Simulation summary

Ca2 Ga4 S3 Se5 in P1 / r2SCAN / atomic volume 24.3 Å³ per atom
half-Heusler LiAlSn in F-43m / HSE06 / calculated E_gap 0.44 eV
Cd2Mg2SeTe3 in P3m1, +1.5% shear strain between [1-100] and [11-20] / HSE06 / calculated E_gap 1.99 eV
Hf2CuPd in Fm-3m / LDA / DOS within ~0.2 eV of EF 0.946 states/eV per atom / average electron speed at the Fermi level 4.029 10⁵ m/s
LiLuTe2 in P-3m1 / r2SCAN / a 4.246 Å / unit-cell edge length c 7.106 Å / mass density 6.540 g/cm3 / avg. NN distance rNN 3.027 Å / average distance from Lu to its 6 nearest neighbors 3.026 Å
TiZr2Al in I4/mmm / PET-MAD-S 1.6 (machine-learned potential) / E_form -0.23 eV per atom
B3 MgTe / AFQMC / atomization energy per atom 3.052 eV per atom; vs observed: MgTe (phase not stated): cohesive energy = 2.86 eV per atom (heats of formation)
Ge3 Pd5 Pt1 in Amm2 / HSE06 / E_form -0.72 eV per atom